transition-state theory on ωB97M-V//r2SCAN+rVV10 run on amorphous HfO2 with 6.7 OH per nm², reaction Hf(NMe2)4 → HfC8H24N4(H)* (in which the surface's O-H bond parts, with what it took from the surface in brackets; Hf(NMe2)4 = tetrakis(dimethylamido)hafnium) at a full inhibitor layer of butyltrihydroxysilane (bound by Si(nBu)(OH)3 + OH* → SiC4H11O3* + H2O; 4.2 per nm²), less one molecule per cell,, 1.19 nm² cell, gas at 10 Pa (remark: not checked against measurements; from a constrained structure, not a true saddle; one patch of a glass that a learned potential made; the product can fall back, so it assumes a further step that takes 1 s; the reference layer relaxed to a lower form; with estimated vibrations) finished: log10 of the net rate per site in s⁻¹, ignoring competing reactions (150 °C) = -1.3, log10 of the net rate per site in s⁻¹, ignoring competing reactions (250 °C) = -5.0, log10 of the net rate per site in s⁻¹, ignoring competing reactions (350 °C) = -7.5